| Formula | Space group | Case | Method | Volume per atom [Å3/atom] |
|---|---|---|---|---|
| RhAgRb2H6 | P-3m1 | (0001)-plane biaxial strain: -3% | r²SCAN | 15.4 |
| Cu2TaMg | Pmmm | - | HSE03+SOC | 15.2 |
| ScGaAlN3 | Imm2 | at 7.5 GPa | r²SCAN | 9.5 |
| CrVMoTiC2 | P4mm | - | MACE-MPA-0 (machine-learned potential) | 11.2 |